crystal & symmetry & case & theory & remark & result \\
\hline
RuO(CH2CHCHCH2)(a) → RuO(a) + CH2CHCHCH2(a) on the ruthenium (10-11) surface & - & - & r²SCAN+rVV10//rev-vdW-DF2 & this method puts whole depositions too far uphill & reaction energy relative to isolated adsorbed species, without coadsorbate interactions -0.18 eV \\
a-Al2O3 with a surface OH coverage of 7.2 per nm² & - & (1,3-cyclohexadiene)(p-cymene)ruthenium adsorbed, 1.11 nm² surface unit cell & transition-state theory on optB88-vdW//r²SCAN+rVV10 & not checked against measurements; includes a surface proton's move; one patch of a glass that a learned potential made; the slab has a lower form & Arrhenius activation energy Ea,des for desorption of the intact molecule, T = 250 °C 1.37 eV; log10(k_des/s⁻¹) for molecular desorption at 150 °C 2.2; log10(k_des/s⁻¹) for molecular desorption at 250 °C 5.3; log10(k_des/s⁻¹) for molecular desorption at 350 °C 7.4; log10(k_des/s⁻¹) for molecular desorption at 450 °C 8.9 \\
clean amorphous InGaZnO4 & - & C atom (bonded to 3 H and Si; C-Si 1.85 Å) of intact adsorbed SiMe3(NHSiMe3), adsorbate coverage of 0.86 per nm² & r²SCAN on r²SCAN+rVV10 geometries & one small patch, and a learned potential made the glass; a bond of the surface opens & ground-state partial charge on C from Bader analysis -0.86 e; Bader charge on C in the core-hole state, including the charge of the hole -1.49 e; ΔN_Bader of the adsorbate (core-hole state minus ground state, overestimates charge transfer) 0.10 \\
clean molybdenum (110) surface & - & reaction Mo(NtBu)2(NMe2)2 → C12H29MoN4* + H* (by C-H scission; Mo(NtBu)2(NMe2)2 = bis(tert-butylimido)bis(dimethylamido)molybdenum), 1.54 nm² surface unit cell & r²SCAN+rVV10 & - & atoms-in-molecules (AIM) charge of the reacting Mo atom at the transition state 0.20 e; atoms-in-molecules (AIM) charge of the reacting C atom at the transition state 0.12 e; atoms-in-molecules (AIM) charge of the reacting H atom at the transition state -0.14 e \\
amorphous InGaZnO_x (In/Ga/Zn molar ratio 5/1/6) & - & O atom (neighbours Ga at 1.87 Å (which has 4 O), Zn at 2.06 Å (4 O), In at 2.16 Å (6 O), In at 2.26 Å (5 O)), quenched, defect-free, sample ID 2, 1 eV broadening applied, energy calibrant: measured ZnO peak & r²SCAN with a full core hole & such values missed their lab check; a learned potential made the glass & photon energy at which the O K-edge absorption cross section first reaches 0.25 Mb 532.14 eV; spectral centroid Ec of the oxygen K-edge absorption in the range 528 to 548 eV 538.77 eV; O K-edge XAS peak position (1st of 3 peaks) 534.6 eV; hν at the 2nd of 3 O K-edge absorption maxima 536.4 eV; O K-edge absorption peak energy (3rd of 3 peaks) 538.8 eV \\
gas-phase reaction Ca(NH2)2 → Ca(NH2) + NH2 & - & - & a collision-limit estimate on r²SCAN-D4//PBE0-D3(BJ) & not checked against measurements & common logarithm of an upper bound on the high-pressure-limit rate constant in s⁻¹ at 200 °C -17.1; common logarithm of an upper bound on the high-pressure-limit rate constant in s⁻¹ at 300 °C -11.2; common logarithm of an upper bound on the high-pressure-limit rate constant in s⁻¹ at 400 °C -7.0 \\
hydroxylated (-111) surface of monoclinic ZrO2 with 4.5 bridging OH groups per nm² & - & surface Zr atom (bonded to 6 O, and to S of the adsorbate; 1.2 Å below the adsorbate-free surface's top heavy atom) beside reacted BuSH (split into C4H9S (on Zr) and H (on O)), adsorbate coverage of 0.75 per nm² & r²SCAN ΔSCF on r²SCAN+rVV10 geometries & its lab check passed, but had no case like this; its calibration, in a metal, may not carry over; other products may be lower; less sure for a transition metal in a compound & Zr 3d5/2 core-level binding energy (CLBE, from the surface's pre-adsorption vacuum level, aligned to one measured peak) 186.03 eV \\
wet-etch step in which HF in water breaks the Ge-O bond of Ge(OH)3-OSi(OH)3 (cluster model of the oxide formed on SiGe) & - & microsolvated by 3 extra waters, 1 mol/L etchant, associative route & r²SCAN-D4/SMD//B3LYP-D4 & this method missed its lab check & reactant-complex free energy at 25 °C, referenced to the free reactants 0.8 kJ mol⁻¹; relative Gibbs energy of TS1 (Ge-F formation, 25 °C, separated reactants taken as zero) 19.7 kJ mol⁻¹; Gibbs free energy at 25 °C of adduct intermediate Int1 referenced to the infinitely separated reactants -0.7 kJ mol⁻¹; TS2 free energy referenced to the free reactants (H-transfer step, T = 25 °C) 2.5 kJ mol⁻¹; ΔG(separated reactants → adduct Int2) at 25 °C 5.9 kJ mol⁻¹; free energy at 25 °C of the third activated complex (cleavage of the Ge-O bond) with the separated reactants taken as zero 17.1 kJ mol⁻¹ \\
a regular Si-Si bond near the interface of SiO2 on Si0.75Ge0.25(001) strained to Si & - & 1.6 Å into the Si0.75Ge0.25 from interface 1, total charge 0, reaction: Si-Si + HF → Si-F + H-Si & RPBE & one path at one site in one model; not checked against measurements & formation energy of the initial state from the neutral site and gas-phase HF 0.15 eV; ΔETS vs. neutral site + HF(g) 2.08 eV \\
wurtzite ZnO doped with Sc (4.17% of cation sites), charge-compensated by cation vacancies (2.08% of cation sites) & - & zero external stress, single Zn45Sc2O48 SQS cell, concerted ferroelectric switching via layered hexagonal geometry & DFT (PBEsol) & not checked against measurements & polarization switching barrier 91.8 meV per formula unit; ΔE between final and initial polarization states, E_final − E_initial, with dopants kept on their original sites -0.4 meV per formula unit \\
substitutional ruthenium impurity on a host site 2.2 Å below the stepped (211) face of rhodium & - & - & rev-vdW-DF2 & - & perpendicular height of ruthenium measured from the outermost atoms of the clean surface -2.21 Å; off-site displacement of Ru 0.03 Å; distance from the ruthenium atom to its nearest rhodium neighbor 2.58 Å; Bader charge on Ru 0.26 e; maximum host-atom displacement 0.02 Å \\
amorphous InGaZnO_x (In/Ga/Zn molar ratio 1/4/1) & - & O atom (bonded to 1 In and 2 Ga at 1.87 to 2.15 Å), quenched structure 2, no defects & r2SCAN meta-GGA & such values missed their lab check; a learned potential made the glass & ¹⁷O quadrupolar coupling constant C_Q 5.50 MHz; asymmetry parameter η of the electric field gradient tensor 0.61 \\
bare W(110) versus amorphous SiO2 with 4.1 OH per nm² & - & initial uptake of isopropoxodimethylaluminium after the inhibitor (dimethylamino)trimethylsilane (100 Pa; a full layer wherever it stays), precursor at 10 Pa & transition-state theory on r²SCAN+rVV10 (no better than guessing on published processes) & this method missed its lab check on sticking probabilities; first steps on ideal surfaces, not a film's selectivity; one patch of a glass that a learned potential made; the limits are for a further step that takes 1 s or no time; the reference surface relaxed to a lower form; the slab has a lower form; this approach missed its lab check on selectivity; uptake on SiO2 is rough; uptake on W(110) is rough & lower bound on log10(r_uptake on W(110) / r_uptake on SiO2) at 150 °C 2.7; lower bound on log10(r_uptake on W(110) / r_uptake on SiO2) at 250 °C 2.7; upper limit of log10 of the uptake rate on W(110) over that on SiO2 at 150 °C 8.4; upper limit of log10 of the uptake rate on W(110) over that on SiO2 at 250 °C 7.2 \\
zincblende GaAs & - & As-site N adjacent to Ga-site Si (NAs–SiGa), charge -1, atom: Si with 1 N at 1.72 Å, 1 Ga at 2.48 Å and 2 As at 2.57 Å, part of the defect & r2SCAN meta-GGA & - & ground-state q_Bader(Si) 1.27 e \\
B at the coincidence interface of Ru(0001) with O-terminated α-quartz SiO2(0001) & - & one solute atom per 0.82 nm², matched at 13:4 surface cells, rotated by 13.9°, SiO2 strained by -0.9% and -0.9% & r2SCAN meta-GGA & not checked against measurements; an idealized interface, with no sites tried inside the SiO2; the fracture surfaces are metastable; the bare oxygen-rich face may have a lower form & interstitial-solute segregation energy to the Ru fracture surface from bulk ruthenium (negative for favorable segregation) -1.19 eV \\
fcc Al(111)/TiN(001)/fcc Al(111) junction with 4 atomic layers of rock-salt TiN & - & stack order bottom-up, domain matching of 12:10:12 surface cells, strains within 3.7%, close-packed directions coincident, electrodes aligned & r²SCAN + Landauer transport & this method missed its lab check on sharp joins of pure metals; an idealized interface & specific resistance 1.80 fΩ m²; mean reflection coefficient for electrons 71.0 %; conductance per area from the Landauer formula 0.3933 ×10¹⁵ S/m² \\
aqueous cleavage of the B-N bond of B(NH2)(OH)-NHB(NH2)2 (a cluster model of boron nitride) by F⁻ & - & microsolvated by 3 extra waters, 1 mol/L etchant, associative route & DLPNO-CCSD(T)/CBS//B3LYP-D4 plus ωB97M-V/SMD solvation & this method missed its lab check & reactant-complex free energy at 25 °C, referenced to the free reactants 35.6 kJ mol⁻¹; relative Gibbs energy of TS1 (B-F formation, 25 °C, separated reactants taken as zero) 85.5 kJ mol⁻¹; Gibbs free energy at 25 °C of adduct intermediate Int1 referenced to the infinitely separated reactants 71.8 kJ mol⁻¹; TS2 free energy referenced to the free reactants (H-transfer step, T = 25 °C) 94.3 kJ mol⁻¹; ΔG(separated reactants → adduct Int2) at 25 °C 89.9 kJ mol⁻¹; free energy at 25 °C of the third activated complex (cleavage of the B-N bond) with the separated reactants taken as zero 100.6 kJ mol⁻¹ \\
monoclinic HfO2 & P21/c & P on O's site, charge +1, at a 3-fold site of O, C1 symmetry, atom: the defect's P, with 1 O and 3 Hf as neighbours & RPBE at r²SCAN's lattice & - & Einstein wavenumber ν̃_E in the stiffest direction with the remaining atoms held fixed 469 cm-1 \\
N_2O≡Si dangling bond near the Si(001)/Si2N2O interface & - & 3.4 Å into the amorphous Si2N2O from interface 2, total charge 0, reaction: Si-H + HF → Si-F + H2 & HSE06 hybrid DFT & one path at one site in one model; the reactants have a lower arrangement; not checked against measurements & initial state (IS) energy with the noninteracting neutral passivated defect and HF gas molecule as the reference 0.31 eV \\
SiGe (space group F-43m) doped with Tl to 1.5×10²¹ cm⁻³ (6.25% substitution of Si) & - & ordered alloy supercell, periodic charge-neutral doping, pristine r2SCAN lattice constants, SOC not included & TASK on r²SCAN geometries & the same calculation in HSE06 missed its lab check & conductivity effective mass of the undoped host with the same number of holes in the rigid-band model 0.321 m₀; unscreened Drude plasma frequency of the pure host with equivalent rigid-band hole doping 2.51 eV \\
free-standing (101) slab of tetragonal (P42/nmc) Hf0.5Zr0.5O2 with 6 cation layers & - & indexed on a 3.6 × 3.6 × 5.2 Å cell, Hf and Zr in alternate planes, bare, doped with 2 Y for Hf and 1 O vacancy per 45 Å² cell, dopants in the middle layers & r²SCAN+rVV10 & not checked against measurements; the doped film is only metastable; the k-mesh can miss a band edge & E_vac − E_VBM at the surface with the higher E_vac 7.15 eV; lower of the two faces' vacuum levels minus the valence band edge energy 6.66 eV; χ (face with higher E_vac) 3.03 eV; lower-vacuum-level-side electron affinity 2.54 eV; calculated Eg (counting any surface states) 4.12 eV \\
Hf in place of Zr at the 180° domain wall on (110) in polar orthorhombic (Pca21) Hf0.5Zr0.5O2 & - & with the tetragonal pattern reversed and the polar layers in register, cations ordered in planes that alternate along c, charge 0, defect at (0.5, 0, 0.5) of the non-polar parent's cell, one defect per 74 Å² of wall & r²SCAN+rVV10 & not checked against measurements & defect binding energy at the domain wall, where positive values favor binding 0.007 eV; absolute energy difference between the two domains 0.000 eV \\
H_i defect in amorphous In-Ga-Zn oxide, cation ratio In:Ga:Zn = 4:1:1 & - & S7 (174-atom structural model) & DD-PBE0 & a learned potential made the glass; the activation energy is too high, to judge by measurements; corrected for the glass's own relaxation & minimax barrier for long-range diffusion starting at the lowest-energy site, charge state +1 1.15 eV \\
interstitial H near the interface of amorphous HfO2 on amorphous SiO2 & - & 0.4 Å into the amorphous SiO2 from interface 2, bonded to 1 O at charge +1, bonded to 1 Si at charge -1, Fermi level at the VBM of amorphous HfO2, against H2 molecules & HSE06 hybrid DFT & one site in one model; the H stays a proton, with its electrons on the stack's own atoms; not checked against measurements & formation energy (q = 0) 1.76 eV \\